First-principles data

HfTiSe4 (P-3m1), In substituting for Hf, 1 in 6 by DFT-LDA → theoretical electronic gap between occupied and empty levels 0.000 eV
trigonal Al6P5Sb (P3m1, no. 156), substitutional Zn on the Al site (site 5 of 6), Zn doping level: 16.7% by HSE06 hybrid DFT → theoretical electronic gap between occupied and empty levels 0.000 eV